Crystal  Symmetry  System  Method  Shortest Bi–S bond length, q = 0 [Å]  Displacement of Bi from the lattice site in charge state 0 [Å]  Shortest Bi–S bond length, q = -1 [Å]  Displacement of Bi from the lattice site in charge state -1 [Å]  Shortest Bi–S bond length, q = -2 [Å]  Displacement of Bi from the lattice site in charge state -2 [Å]
2H-tungsten disulfide  P6_3/mmc  Bi on the W site  DD-RSH-CAM  2.58  0.11  2.61  0.10  2.63  0.05